orthorhombic LiSr2Cu3Se4 in Pmc21 by HSE06 → computed band gap 1.92 eV
Si:Ga (N_Ga = 10^18.7 cm⁻³, T_growth = 1200 °C) by VASP (PBEsol) (remark: in holes, at the solubility limit) → log10 of the doping limit per cm³ 20.35